crystal & system & functional & remark & static permittivity perpendicular to c (at fixed strain) & static permittivity along c (at fixed strain) \\
\hline
Lu-doped wurtzite GaN with Lu on 16.7% of cation sites & (0001) film, -3% biaxial strain, one Ga$_{40}$Lu$_8$N$_{48}$ SQS & r2SCAN+rVV10 & not checked against measurements & 9.55 & 10.93 \\
w-Al$_{0.75}$Sc$_{0.25}$N:(Si,C) with Si substituting 2.08% of cations and C substituting 2.08% of anions & cell and ions relaxed to zero stress, single Al$_{35}$Sc$_{12}$SiCN$_{47}$ SQS cell & r2SCAN & - & 9.19 & 12.24 \\
wurtzite AlN with Sr on 25% of the cation sites and Zr on 25% of the cation sites & stress-free, one quasi-random Al24Sr12Zr12N48 cell & PBEsol & - & 13.50 & 17.08 \\
magnesium- and silicon-codoped wurtzite Al$_{0.75}$Sc$_{0.25}$N, with 8.33% and 8.33% of cation sites occupied, respectively & cell and ions relaxed to zero stress, single Al$_{28}$Sc$_{12}$Si$_4$Mg$_4$N$_{48}$ SQS cell & PBEsol & - & 9.81 & 13.50 \\
wurtzite ZnO with Mg on 33.3% of the cation sites & (0001) film at 0% biaxial strain, one quasi-random Zn32Mg16O48 cell & r2SCAN & not checked against measurements & 7.34 & 8.31 \\
zirconium-doped wurtzite Al$_{0.75}$Sc$_{0.25}$N (12.5% of the cation sites) with 4.17% compensating cation vacancies & cell and ions relaxed to zero stress, single Al$_{28}$Sc$_{12}$Zr$_6$N$_{48}$ SQS cell & r2SCAN & - & 10.36 & 17.44 \\
Gd-doped wurtzite GaN with Gd on 8.33% of cation sites & cell and ions relaxed to zero stress, single Ga$_{44}$Gd$_4$N$_{48}$ SQS cell & PBEsol & not checked against measurements & 10.80 & 12.31 \\
Be-doped wurtzite ZnO with Be on 25% of cation sites & (0001) film, -3% biaxial strain, one Zn$_{36}$Be$_{12}$O$_{48}$ SQS & PBEsol & not checked against measurements & 8.59 & 10.64 \\